Formula, Space group, experiment, Functional, Theoretical largest eigenvalue gap in the neighborhood of the Fermi level [eV], Theoretical HOMO-LUMO gap [eV]
β-Si3N4, P63/m, Si3N4 (amorphous): band gap = 5.0 eV (stoichiometric), r2SCAN+D3(BJ), 4.952, 4.952
Al2B3N5, Cm, -, AM05, 2.832, 2.832